Computed values

Meep, on r2SCAN with the gap of HSE06 predicts that CdZn2WN4 [Pmn2_1, No. 31] has a wire-grid extinction ratio at 193 nm of 36.5 dB and a wire-grid transmittance at 193 nm of 22 %. Meep, on r2SCAN with the gap of HSE06 predicts that CdInGaSnN4 [Pc] has a wire-grid extinction ratio at 193 nm of 42.1 dB and a wire-grid transmittance at 193 nm of 27 %. Meep, on r2SCAN+rVV10 with the gap of HSE06 gives ordered CsInTe0.5S1.5 [C2/c, No. 15] a wire-grid extinction ratio at 193 nm of 35.0 dB and a wire-grid transmittance at 193 nm of 25 %. an index that was given by hand predicts that silver tantalate [R-3c, No. 167] (gap: HSE06, wavelength: 193, period: 100, width: 30, height: 150) (remark: with an index that was given by hand) has a wire-grid extinction ratio at 193 nm of 55.0 dB, a wire-grid transmittance at 193 nm of 28 %, a film's refractive index n at 193 nm of 2.22 and a film's extinction coefficient k at 193 nm of 1.15.